First-principles data

Rb2HfBr4I2 (space group C2/m), -2.4% uniaxial strain along [010]
functional: N12
computed direct band gap: 2.780 eV